DFT results

Calculations on a Ga atom (neighbours O at 1.86, 1.87, 1.88 and 1.89 Å; nearest metal Ga at 3.10 Å; 4.35 Å from the defect) at an O vacancy holding one H (charge 0; as H on metal; the missing O was bonded to 2 In and 1 Ga; nearest metals In at 2.0 Å, Zn at 2.2 Å, Zn at 2.6 Å, Zn at 2.7 Å and Ga at 2.9 Å) in amorphous InGaZnO$_{4}$ generated with a cooling rate of 270 K/ps with HSE06 on r²SCAN geometries (remark: a learned potential made the glass; it may ionize in a larger cell) yield a net s spin on the atom (in its PAW sphere) of 0.002 electrons, a net p spin on the atom (in its PAW sphere) of 0.001 electrons and a net d spin on the atom (in its PAW sphere) of 0.000 electrons.